First-principles data

NbNiAs in Pnma (DFT-r2SCAN optimised structure, b0 < a0 < c0) was studied in LAK + Boltzmann transport with a constant mean free path (remark: the same calculation in r2SCAN missed its lab check), where its apparent carrier density from the size of the mean Hall coefficient at 295 K equals 0.362 ×10²² cm⁻³ and its Hall mobility at 295 K per nm of mean free path equals 3.57 cm²/(V s).
the gas-phase dissociative electron attachment e⁻ + ZrCl(OH)2 → ZrCl(OH) + OH⁻ was studied in ωB97M-V//ωB97X-D3(BJ) (remark: not checked against measurements; a ground state's spin is unsure), where its thermochemical threshold energy at 0 K equals 4.01 eV.